First-principles data

With DFT (PBEsol), we obtain for the (465) surface of Pt (Fm-3m) (unreconstructed, vicinal to (111)) (remark: not checked against measurements) a surface energy γ of 1.98 J/m². Measurements on Pt (Fm-3m) find a mean surface energy of 2.28 J/m² (polycrystal).

With r2SCAN on r2SCAN+rVV10 geometries, we obtain for a free-standing Hf0.5Zr0.5O2 slab (parent phase: polar orthorhombic Pca21, orientation: (100), cation layers: 3) (polar axis c, Hf and Zr in alternate planes, bare) (remark: not checked against measurements; it may have no barrier to the lower form; only metastable) a surface energy γ (mean of both faces) of 1.99 J/m², an excess energy over the monoclinic bulk crystal (space group P21/c) of 1111.0 meV per cation and a vacuum level of the positively polarized surface relative to the negatively polarized surface of -0.12 eV.